Simulation summary

According to r2SCAN+SOC, C3H6N4O in P2_1/c has a valence spin splitting of 0.00 meV, a valence spin splitting coefficient α of 0.00 eV Å, a conduction spin splitting of 0.00 meV and a conduction spin splitting coefficient α of 0.00 eV Å.
At the r2SCAN level, Cu7Ge3 in C2/m shows a plasma frequency of 7.02 eV, a rms Fermi velocity of 9.08 ×10⁵ m/s, a resistivity times mean free path of 9.40 ×10⁻¹⁶ Ω m², a lowest plasma frequency of 6.50 eV, a highest plasma frequency of 7.34 eV and a resistivity times mean free path along best axis of 8.81 ×10⁻¹⁶ Ω m².
According to r2SCAN, MgCoIn4 in Pmma has a states at the Fermi level of 0.34 per eV per atom.
At the r2SCAN shifted to the HSE06 gap level, FrK5F6 in C2/m shows an onset of direct absorption at 1 per μm of 7.58 eV, a theoretical onset above band gap of 0.09 eV, an onset of direct absorption at 10 per μm of 8.48 eV, a direct absorption at 589 nm of 0.00 per μm and an efficiency of an ideal solar cell 0.5 μm thick by direct absorption of 0.0 %.